Calculated properties

| Crystal | System | Method | Remark | E_em^vert (h⁺ capture, initial q = +1) [eV] |
|---|---|---|---|---|
| baddeleyite-type hafnium dioxide | complex formed by a H interstitial and a F dopant on an O site, 3-coordinate O site, mean O–Hf bond length 2.08 Å, spin-only moments 0 μB (charge +2) and 1 μB (charge +1) | hybrid DFT (HSE06) | one charge is never the lowest (negative U); the pair isn't bound at some charges; the host also self-traps holes; such energies were too low in their lab check | 4.30 |